First-principles data

* 1T-zirconium ditelluride, Pb-on-Zr substitution, 25% Pb doping: r2SCAN+rVV10 N(E) within ~0.4 eV of E_F 0.505 states/eV per atom
* La2FeNiGe4 (space group Amm2), neutral Ni vacancy defect, 32-site supercell: r2SCAN+rVV10 N(E) within ~0.4 eV of E_F 0.508 states/eV per atom, degree of spin polarisation around E_F -20.78 %, total spin moment per cell 9.623 μ_B, largest atomic spin magnetic moment 2.400 μ_B